First-principles data

DFT (PBE) gives cubic STO (+1% [001] uniaxial strain) a theoretical density of 4.946 g/cc, a mean nearest-neighbour (NN) spacing of 2.134 Å, a minimum distance from Ti to its nearest neighbors of 1.967 Å, a maximum first-shell bond length around titanium of 1.991 Å and an average transverse strain of -0.234 %. Measurements on unstrained SrTiO3 (Pm-3m) find a density of 5.1 g/cm³ (synthetic, specific gravity).